Simulation summary

[MACE-MPA-0 (machine-learned potential)] Ni3Si (Fm-3m): volume = 10.8 Å³/atom